According to r2SCAN+rVV10, the band of the skeletal bend at N bonded to two C and Mo (mixed with the Mo-N stretch of N bonded to two C and Mo; one mode per cell) at the reacting site after the step O-H* + Mo(NtBu)2(NMe2)2 → O-Mo(NtBu)2(NMe2)* + HNMe2 on α-cristobalite SiO2(101) with 4.9 single silanols per nm² (1.6 nm² cell) (remark: the product may have lower forms) has a portion of the band attributable to the stated motion of 31 %.